DFT results

Crystal	Space group	Theory	Result
tetragonal LiMnSb	P4/nmm	r2SCAN	DOS effective mass of electrons mde 3.29 m0; minimum directional electron effective mass 1.26 m0; m*e along the heaviest axis 2.14 m0; energy separation to the next conduction band at the CBM 0.00 eV; hole density-of-states effective mass 3.04 m0; minimum eigenvalue of the hole effective-mass tensor 0.67 m0
Y2N	I41/amd	r2SCAN	ΔEf -1.21 eV atom⁻¹